{"formula": "anatase TiO2", "sg": "I41/amd, No. 141", "case": "Cr_Ti, charge +1, spin 1/2, about Cs symmetry, nucleus: O with 2 Ti at 1.93 to 1.96 Å and 1 Cr at 1.98 Å, 1.98 Å from the atom with the most spin", "xc": "HSE06", "¹⁷O principal hyperfine coupling constant (smallest in magnitude) [MHz]": -0.48, "oxygen-17 hyperfine interaction tensor eigenvalue with the middle absolute value [MHz]": 0.90, "oxygen-17 hyperfine interaction tensor eigenvalue farthest from zero [MHz]": 6.83, "core-polarization contribution to the ¹⁷O isotropic hyperfine coupling constant [MHz]": -2.29}
{"formula": "(2×1) Si0.5Ge0.5(100) with one hydrogen atom chemisorbed on each atom of the surface dimers", "case": "etch step H2O2(g) → H2O (near the surface, with no covalent bond to it) + O (on the site's neighbour Ge and a further Ge), with the surface's Ge-Ge parted (the first reaction of H2O2 near the Si-Ge back bond of (*Ge)(*GeH)(*Si)SiH), near the site: one Ge that starts bonded to Si at 2.40, Ge at 2.43, Ge at 2.45 and Ge at 2.45 Å, 1.22 nm² cell", "xc": "r2SCAN+rVV10", "remark": "not checked against measurements; a structure isn't fully relaxed; one random arrangement of the alloy", "E_rxn (product minus isolated reactants) [eV]": -1.43}
{"formula": "the reaction CHNH2* → NH2* + CH* on Al-terminated NiAl(100)", "xc": "rev-vdW-DF2", "C-N bond length in the transition state (breaking bond) [angstrom]": 2.37, "ν_imag of the transition state (magnitude, slab frozen) [cm^-1]": 293, "transition-state net Bader charge of the adsorbate [e]": -1.92, "ZPE difference between transition state and initial state [eV]": -0.14}
{"formula": "CH2CHCHCH + O → CH2CHCCH + OH reaction with all species adsorbed on Ir(100)", "xc": "r2SCAN+rVV10//rev-vdW-DF2", "remark": "the same calculation in rev-vdW-DF2 missed its lab check", "activation barrier with respect to the separately adsorbed reactants [eV]": 1.36}
{"formula": "amorphous oxide with a metal composition of In:Ga:Zn = 1:4:1", "case": "O atom (bonded to 1 In and 2 Ga; 3.41 Å from the defect) at interstitial H (charge -1; as H on metal; nearest metals Zn at 1.8 Å, In at 1.9 Å, Ga at 2.9 Å, Zn at 2.9 Å and In at 3.1 Å)", "xc": "r2SCAN", "remark": "not checked against measurements; a learned potential made the glass; usually not the lowest form at this charge; without the cell's charged background, about 0.2 eV higher per unit of positive charge; with the core hole its sign may differ", "initial-state oxygen 1s core-electron binding energy minus its mean value in the film without defects [eV]": -0.02, "initial-state O 1s core-level binding energy shift relative to the same atom in the defect-free structure [eV]": -0.17}
{"formula": "SiH2Cl2* → SiH2Cl* + Cl* on Ni/Si-terminated NiSi(111) with 1.9 EtCp/nm² preadsorbed", "case": "surface cell area 1.54 nm²", "xc": "harmonic transition-state theory on optB88-vdW//rev-vdW-DF2", "remark": "the same calculation in rev-vdW-DF2 missed its lab check on clean surfaces' barriers; any barrier to entering the layer is left out; only an estimate, as no saddle converged", "log₁₀ of the reaction probability per gas-surface collision at 300 °C, without blocking by the layer": -1.0}
{"formula": "Re diffusion along the Σ5 (210)[001] symmetric tilt grain boundary in bcc Mo", "xc": "r2SCAN", "remark": "this method missed its lab check; may depend on the cell's width", "substitutional rhenium–molybdenum vacancy pair energy relative to the most stable rhenium state there [eV]": 0.60}
{"formula": "S-adsorbed Nb(110) (θ = 19.6 S/nm², initially adsorbate-free surface)", "case": "removal of one surface atom as NbS(g), 0.92 nm² surface cell", "xc": "r2SCAN+rVV10", "remark": "not checked against measurements; a rebuilt layer, which a real surface needn't reach; an upper bound", "E_rem, lowest value among the sites found, any ligands sourced from the surface [eV]": 4.25}
{"formula": "bare β-Ga2O3(010)", "case": "ordered monolayer of the sulfonic acid C6H6O3S (R-SO3H → RSO3* + H*, R = phenyl, H* on a surface anion)", "xc": "BEEF-vdW on rev-vdW-DF2 geometries", "remark": "not checked against measurements; the uncoated surface has a lower, rebuilt form; a small difference, which magnifies errors", "reaction energy ΔEr per molecule inserted into the monolayer (from 1.46 to 2.91 molecules/nm², negative if downhill) [eV]": -2.1, "reaction energy ΔEr per molecule inserted into the monolayer (from 2.91 to 4.37 molecules/nm², negative if downhill) [eV]": -1.1}
{"formula": "SiH3Cl* → SiH2Cl* + H* on Si-terminated C54-TiSi2(111) with preadsorbed CH3CH(CH3)O at 4.4 nm⁻²", "case": "surface cell area 1.36 nm²", "xc": "r2SCAN+rVV10//rev-vdW-DF2", "remark": "not checked against measurements; the surface itself rearranges; the layer rearranges into a lower form than its reference; an adsorbed state may be short-lived; the layer rearranges into a higher form than its reference, and a lower one may exist; the layer has a lower arrangement that the search missed; the search may have missed a lower arrangement of the layer", "ΔE_rxn (species adsorbed separately) [eV]": 0.23}
{"formula": "antipolar orthorhombic (Pbca) Hf0.5Zr0.5O2 with Be on 3.12% of the cation sites and compensating vacancies on 1.56% of the O sites", "case": "clamped to the polar phase's (111) plane at 0% biaxial strain, in its own lowest orientation, one quasi-random Zr16Hf15BeO63 cell", "xc": "LDA", "remark": "not checked against measurements", "film energy relative to the polar orthorhombic phase (Pca2_1) film [meV per formula unit]": -5.5}
{"formula": "hydroxylated α-Al2O3(0001), with 15.3 bridging OH per nm²", "case": "band of the bend of OH bonded to two Al and Ru (mixed with the bend of OH bonded to two Al; the highest in wavenumber of 3 such; one mode per cell) at the reacting site after the step O-H* + RuCp2 → O-Ru(C5H5)* + CpH, 1.4 nm² cell", "xc": "r2SCAN+rVV10", "remark": "the product may have lower forms", "share of the assigned vibration in the band [%]": 55}
{"formula": "vapor-phase ligand metathesis of CoCl2 with SiH2Cl2 giving CoHCl and SiHCl3", "xc": "CCSD(T)//ωB97X-D3(BJ)", "remark": "not checked against measurements", "enthalpy of reaction at 298 K [kJ mol⁻¹]": 64.9}
{"formula": "shorted metal/ferroelectric/metal capacitor with a tetragonal PbTiO3 (001) film (space group P4mm) between a SrO-ended SrRuO3(001) bottom contact and an Al(001) top contact", "case": "thickness 17 cation planes, TiO2 ending, SrRuO3 (cubic perovskite) and Al (fcc) strained to fit the film, abrupt monodomain, downward polarization reached by spontaneous reversal of an initially upward one", "xc": "r2SCAN+rVV10", "remark": "the same calculation in HSE06 missed its lab check; an electrode reconstructed; carriers spilled into the film in r2SCAN+rVV10, so barriers and fields reflect a pinned band edge, not the interface", "n-type SBH (polarization away from the interface) [eV]": -0.14, "Φn (P pointing toward the interface) [eV]": -0.13, "Φp (P pointing away from the interface) [eV]": 2.13, "p-type SBH (polarization into the interface) [eV]": 2.13}
{"formula": "Pd", "sg": "Fm-3m, No. 225", "case": "interstitial P (P_i) diffusion, p(PH3) = p(H2) = 1 bar, assuming a dilute solution and no compound formation", "xc": "RPBE + harmonic transition-state theory on rescaled r2SCAN geometries and vibrations", "remark": "not checked against measurements; run without spin, though r2SCAN would give the crystal moments; beyond the dilute limit, so only a formal value", "log10 permeability in atoms/(m·s) at 100 °C": 21.5, "log10 permeability in atoms/(m·s) at 400 °C": 22.4, "log10 permeability in atoms/(m·s) at 800 °C": 23.0}
{"formula": "SiH4* + Cl* → SiH3* + HCl* on Si-terminated NiSi2(111) with a Cl precoverage of 9.5 per nm²", "case": "surface cell area 1.15 nm²", "xc": "r2SCAN+rVV10//rev-vdW-DF2", "remark": "the same calculation in rev-vdW-DF2 missed its lab check on clean surfaces' barriers; the surface itself rearranges; the barrier may be too high, as the path starts above the reactants' lowest state; the layer rearranges into a higher form than its reference, and a lower one may exist", "activation barrier with respect to the separately adsorbed reactants [eV]": 3.03}
{"formula": "a free-standing (010) film of 6 cation layers cut from polar orthorhombic (Pca21) HfO2", "case": "polar axis c, with 2 NH3 taken up on each face per 26 Å² cell", "xc": "r2SCAN+rVV10", "remark": "the same calculation in HSE06 missed its lab check; sensitive to the arrangement of H; the k-mesh can miss a band edge", "depth of the bulk valence band maximum below the average of the two surface vacuum levels [eV]": 4.51}
{"formula": "self-trapped holes (a peroxide at charge +2) in amorphous In-Zn oxide (In:Zn = 5:1)", "case": "sites at the valence band top, averaged", "xc": "HSE06 (relaxed in HSE06)", "remark": "a learned potential made the glass; not checked against measurements, and a related check on crystals missed", "(2+/0) CTL below the CBM [eV]": 0.95, "(2+/+) CTL below the CBM [eV]": 0.51, "(+/0) CTL below the CBM [eV]": 1.40, "(2+/0) CTL above the VBM [eV]": 1.03, "(2+/+) CTL above the VBM [eV]": 1.48, "(+/0) CTL above the VBM [eV]": 0.58}
{"formula": "an O vacancy near the interface of Hf0.5Zr0.5O2/SiO2 on Si(001)", "case": "0.1 Å into the amorphous SiO2 from interface 2, the first interface of SiO2 with Hf0.5Zr0.5O2, at a site bonded to 1 Hf + 1 Si + 1 Zr", "xc": "TASK", "remark": "one site in one model; not converged with the cell's size; the same calculation in HSE06 missed its lab check", "defect effective U parameter centered on charge state +1 [eV]": 0.19}
{"formula": "gallium zinc oxide (amorphous, 1 Ga per 5 Zn)", "case": "Zn atom (bonded to 4 O at 1.93 to 1.99 Å) (the lower in coupling of 2 such), sample 4, generated by quenching, no defect introduced", "xc": "r2SCAN with semicore states", "remark": "such values missed their lab check; a learned potential made the glass", "⁶⁷Zn quadrupolar coupling constant C_Q [MHz]": 14.4}
{"formula": "amorphous In-Ga-Zn oxide (In:Ga:Zn = 3:1:1)", "case": "O atom (bonded to 2 In and 2 Ga; 3.68 Å from the defect) at interstitial H (charge +1; as a hydroxyl; nearest metals Ga at 2.4 Å, In at 2.6 Å, In at 2.7 Å, Zn at 2.8 Å and In at 3.0 Å)", "xc": "r2SCAN", "remark": "not checked against measurements; a learned potential made the glass; without the cell's charged background, about 0.2 eV higher per unit of positive charge; with the core hole its sign may differ", "initial-state oxygen 1s core-electron binding energy minus its mean value in the film without defects [eV]": -0.35, "initial-state O 1s core-level binding energy shift relative to the same atom in the defect-free structure [eV]": 0.02}
{"formula": "indium gallium oxide (amorphous, 1 In per 5 Ga)", "case": "Ga atom (neighbours O at 1.79, 1.83 and 1.87 Å; H at 1.64 Å; nearest metal Ga at 3.04 Å; 1.64 Å from the defect) at an O vacancy holding one H (charge +1; as H on metal; the missing O was bonded to 1 In and 2 Ga; nearest metals Ga at 1.7 Å, Ga at 1.8 Å, In at 2.6 Å, Ga at 3.3 Å and In at 3.7 Å)", "xc": "HSE06 on r2SCAN geometries", "remark": "such values missed their lab check; a learned potential made the glass; the sign means little, as η is near 1", "C_Q(⁷¹Ga) [MHz]": -12.0, "asymmetry ηQ of the quadrupole coupling tensor": 0.98}
{"formula": "indium gallium oxide (amorphous, 1 In per 2 Ga)", "case": "Ga atom (with a share of the trapped electrons; neighbours O at 1.87, 1.99, 2.02 and 2.02 Å; nearest metal In at 2.96 Å; 1.79 Å from the defect) at an O vacancy (charge 0; the missing O was bonded to 3 In and 1 Ga; nearest metals Ga at 1.8 Å, In at 2.0 Å, In at 2.0 Å, In at 2.8 Å and In at 3.6 Å)", "xc": "LAK on r2SCAN geometries", "remark": "such values missed their lab check; a learned potential made the glass; the sign means little, as η is near 1", "C_Q(⁷¹Ga) [MHz]": -8.9, "asymmetry ηQ of the quadrupole coupling tensor": 0.90}
{"formula": "wurtzite AlN", "sg": "P63mc, No. 186", "case": "Pd_Al, charge 0, spin 3/2, about C3v symmetry, nucleus: Pd with 4 N at 2.08 to 2.10 Å, part of the defect and with the most spin", "xc": "PBEsol on HSE06 geometries", "remark": "transition-metal guests' couplings missed their lab check; the orbital term is left out, and may be large", "anisotropic hyperfine parameter b for ¹⁰⁵Pd (A∥ = a + 2b) [MHz]": 1.29}
{"formula": "VAl3", "sg": "I4/mmm, No. 139", "case": "D0₂₂, ideal shear in the (001)[010] system, relaxed (other stresses zero)", "xc": "r2SCAN", "remark": "past the first instability in r2SCAN", "length of the most stretched V–Al bond at 24.5% shear strain [angstrom]": 3.322, "length of the most stretched V–Al bond at 26.8% shear strain [angstrom]": 3.386, "length of the most stretched V–Al bond at 28% shear strain [angstrom]": 3.424, "length of the most stretched V–Al bond at 29.8% shear strain [angstrom]": 3.480}
{"formula": "pristine Al(100) after an uptake of 12.6 F atoms nm⁻²", "case": "recoil ejection of Al from the surface, kick along the outward normal to the Al atom, which has 6 Al-F and 2 Al-Al bonds to the surface and lies 1.16 Å below the highest atom, 1.27 nm² cell at 0 K", "xc": "r2SCAN molecular dynamics", "remark": "not checked against measurements", "outward kinetic energy of the emitted aluminum atom far from the surface, estimated for a recoil of 13.11 eV [eV]": 0.09, "outward kinetic energy of the emitted aluminum atom far from the surface, estimated for a recoil of 14.36 eV [eV]": 1.35, "outward kinetic energy of the emitted aluminum atom far from the surface, estimated for a recoil of 18.11 eV [eV]": 4.57}
{"formula": "Mn substituting for Ru at the Σ9 (221)[1-10] symmetric tilt grain boundary in CsCl-type RuAl", "case": "1 solute atom per 0.80 nm²", "xc": "PBEsol", "remark": "not checked against measurements", "minimum segregation energy over all sites, relative to a substitutional site in bulk RuAl (negative if bound) [eV]": -0.30}
{"formula": "MgCl2(10-14)", "case": "reaction Mg(acnac)* + Cl* + Hacnac(g) → Mg(acnac)2* + HCl(g) (acnac = 4-iminopent-2-en-2-olate) at a top Mg atom (originally bonded to 5 Cl), 1.56 nm² cell", "xc": "rev-vdW-DF2//r2SCAN+rVV10", "remark": "not checked against measurements", "ΔE_uptake of the ligand [eV]": 0.21}
{"formula": "(111) face of silicon with one OH grafted onto each outermost silicon atom", "case": "gain peak (mostly the O-H stretch of OH bonded to Si) in the infrared difference spectrum (after less before, reacting groups only, field normal to the surface, 20 cm-1 line width) of the step O-H* + HfCl4 → O-HfCl3* + HCl, cell area 1.2 nm²", "xc": "r2SCAN+rVV10", "remark": "an idealized termination; the product may have lower forms", "ω_harm [cm^-1]": 3787}
{"formula": "(10-10) face of wurtzite-phase ZnO, initially adsorbate-free, following hydrogen uptake of 6.0 atoms/nm²", "case": "1.34 nm² surface cell", "xc": "RPBE//r2SCAN+rVV10", "ΔE_vac vs. the unmodified surface (referenced to the potential deep in the slab) [eV]": 0.43}
{"formula": "grain boundary diffusion of Re in bcc W along the Σ3(112)[1-10] symmetric tilt boundary", "xc": "RPBE", "remark": "the same calculation in r2SCAN missed its lab check", "activation energy for diffusion along [1-10] (including any defect formation energy) [eV]": 4.42, "activation energy for diffusion along [11-1] (including any defect formation energy) [eV]": 4.27, "change in diffusion activation energy from bulk to boundary (direction of lowest activation energy) [eV]": -0.40, "activation energy in the easiest direction minus the bulk value, plus the segregation energy [eV]": -0.64}
{"formula": "β-Si3N4(0001) with 6.0 NH2 and 6.0 NH per nm²", "case": "band of the symmetric Si-N stretch of N bonded to Hf and two Si (one mode per cell) at the reacting site after the step N-HfCl(NH2)2* + NH3 → N-Hf(NH2)3* + HCl (earlier: HfCl4 binds at N-H and loses Cl as HCl, then NH3 replaces the grafted group's Cl with NH2, releasing HCl (twice)), 1.5 nm² cell", "xc": "PBEsol", "remark": "not checked against measurements; the product may have lower forms; less sure, as it couples to atoms that were held", "IIR per cell (E ⊥ surface) [km/mol]": 61}